DFT results

[r²SCAN+U] TiFeF6 (P-1, #2): m_e* (24° from [001]) = 19 m₀, electron effective mass m_e* (23° off the b-axis) = 38 m₀
[r²SCAN+rVV10] C10H12I4N2Pb (P2_1/c, #14): c-axis electron effective mass = 0.33 m₀, electron effective mass along b = 0.34 m₀
[r²SCAN+rVV10] C35H30BrFN4O4 (P1, #1): electron effective mass along b = 2.1 m₀
[r²SCAN] Pb3TeO6 (R-3, #148): effective mass of electrons in the (001) plane = 0.84 m₀, c-axis electron effective mass = 1.8 m₀
[r²SCAN+rVV10] IBrCl2 (P-1, #2): electron effective mass along an axis tilted 18 degrees from [1−11] = 0.32 m₀, electron effective mass along an axis tilted 18 degrees from [110] = 0.82 m₀, electron effective mass along an axis tilted 24 degrees from [1−10] = 12 m₀
[r²SCAN] Mg2TlCs2F7 (I4/mmm, #139): effective mass of electrons in the (001) plane = 0.50 m₀, c-axis electron effective mass = 10 m₀
[r²SCAN+U] CoCdBi2O6 (P1, #1): electron effective mass along an axis tilted 25 degrees from [011] = 0.79 m₀, electron effective mass at 4° from the a axis = 0.83 m₀, electron effective mass along an axis tilted 17 degrees from [01−1] = 1.1 m₀
[r²SCAN] Ta2MgSr3O9 (P-3m1, #164): effective mass of electrons in the (001) plane = 0.71 m₀, c-axis electron effective mass = 1.0 m₀
[r²SCAN] V2Zn2BaO8 (P-3, #147): effective mass of electrons in the (001) plane = 6.0 m₀, c-axis electron effective mass = 15 m₀
[r²SCAN+rVV10] K2SmTmTe4 (P2/m): electron effective mass along b = 0.41 m₀, effective electron mass in the a direction = 0.47 m₀, electron effective mass perpendicular to the ab plane = 0.80 m₀
[r²SCAN+rVV10] Au2Tl2P2Se6 (C2/m, #12): electron effective mass along b = 0.19 m₀, effective mass of electrons at an angle of 14° to the normal of the (100) plane = 0.33 m₀, m_e* (14° from [001]) = 0.52 m₀
[r²SCAN] KCm(NH2)4 (C2/c, #15): electron effective mass along b = 0.44 m₀, electron effective mass at 2° from the a axis = 0.47 m₀, electron effective mass at 2° from the normal to the ab plane = 0.49 m₀